DFT results

Hf2MoPd [No. 225], neutral palladium vacancy defect, 32-site supercell, all Δμ = 0 relative to the elemental phases by PET-MAD-S 1.6 (machine-learned potential) -> defect formation enthalpy ΔHf 3.02 eV
ordered Sr1.5Ca0.5GeO4 [No. 38] by rigid-ion Morse (force field) -> S-wave velocity of the polycrystalline material 3.482 km/s, Debye temperature from elastic constants 494.7 K
Nb4PdPt3Ge4 [No. 6] by GGA-PBEsol -> longitudinal sound velocity vl (polycrystalline) 5.043 km/s, S-wave velocity of the polycrystalline material 2.407 km/s, Debye temperature from elastic constants 321.9 K
Zr2O [No. 58] by HSE06 hybrid DFT -> calculated band gap Eg 0.00 eV
MnAu2Al [No. 123], rhenium atom occupying a manganese lattice site, 1-in-8 replacement by PBEsol+DMFT (remark: not the ground state) -> long-time d-shell moment in the paramagnet (maximum over sites) 3.757 Bohr magnetons, largest unscreened (instantaneous) d-shell local moment 3.858 Bohr magnetons
Eu2PBr [No. 166], (11-20) surface, 6.3 Å thick film by HSE06 hybrid DFT (remark: doubtful) -> CBM depth below vacuum 2.51 eV
Y2FeCo3 [No. 194], (10-10) surface, 8.8 Å thick film by PBEsol+DMFT -> long-time d-shell moment in the paramagnet (maximum over sites) 1.681 Bohr magnetons, largest unscreened (instantaneous) d-shell local moment 2.299 Bohr magnetons, mass enhancement m*/m 2.412
Ti10Sn7 [No. 162] by r2SCAN meta-GGA -> ΔEf -0.40 eV/atom